* La7ScNb24O72 (space group P1, triclinic): DFT-r2SCAN formation enthalpy -3.10 eV atom⁻¹
* A-site-ordered perovskite YCu3V4O12: DFT-r2SCAN formation enthalpy -2.28 eV atom⁻¹
* RbNi5Sb3 (space group Cmcm): DFT-r2SCAN formation enthalpy -0.17 eV atom⁻¹
* ScPt5Si (space group P4/mmm, tetragonal): DFT-r2SCAN formation enthalpy -1.02 eV atom⁻¹
* Sr3Al2O6 (space group R-3): DFT-HSE06 formation enthalpy -3.01 eV atom⁻¹; vs lab value: Sr3Al2O6 (Pa-3): formation enthalpy = -844.79 kcal/mol, or -3.3303 eV/atom (298 K)
* Sc11InAl12N24 (space group Pm, monoclinic): DFT-HSE06 formation enthalpy -1.52 eV atom⁻¹
* CaCu2V2O8 (space group P21/c): r2SCANh formation enthalpy -2.21 eV atom⁻¹
* Na7Al2Sb5 (space group P21/m, monoclinic): r2SCAN+rVV10 formation enthalpy -0.51 eV atom⁻¹
* K2TeOF4 (space group Cmcm, orthorhombic): r2SCAN+rVV10 formation enthalpy -2.48 eV atom⁻¹
* ZrCuAu (space group I4mm, tetragonal): DFT-r2SCAN formation enthalpy -0.38 eV atom⁻¹
* Tc2Ge (space group I4/mmm, tetragonal): DFT-r2SCAN formation enthalpy -0.11 eV atom⁻¹
* Y4Ge3 (space group I-43d): DFT-PBEsol formation enthalpy -0.94 eV atom⁻¹
* HfZr5C6 (space group C2/m): DFT-r2SCAN formation enthalpy -1.01 eV atom⁻¹
* Zr3Sb (space group Pm-3n): r2SCAN+rVV10 formation enthalpy -0.50 eV atom⁻¹
* Sr3GeO (space group Pnma): DFT-HSE06 formation enthalpy -1.46 eV atom⁻¹
* ZrTa2Se6 (space group P-31m, trigonal): r2SCAN+D4 formation enthalpy -1.11 eV atom⁻¹
* Sc2Zr5O13 (space group R3, rhombohedral): DFT-r2SCAN formation enthalpy -3.73 eV atom⁻¹
* Hf6PtAl2 (space group P-62m, hexagonal): DFT-r2SCAN formation enthalpy -0.52 eV atom⁻¹
* ZrMoN2 (space group R-3m, rhombohedral): DFT-r2SCAN formation enthalpy -1.06 eV atom⁻¹
* K2Lu(CO3)(PO4) (space group P21/m, monoclinic): DFT-r2SCAN formation enthalpy -2.55 eV atom⁻¹
* Mn28Ni (space group I-43m, cubic): DFT-r2SCAN formation enthalpy 0.06 eV atom⁻¹
* chalcopyrite lithium gallium ditelluride: DFT-r2SCAN formation enthalpy -0.74 eV atom⁻¹
* Ra2Ca2Bi2S (space group I4/mmm, tetragonal): r2SCAN+rVV10 formation enthalpy -1.51 eV atom⁻¹
* zinc-blende ZnSe: DFT-r2SCAN formation enthalpy -0.85 eV atom⁻¹; vs lab value: formation enthalpy = -163 kJ/mol (298 K)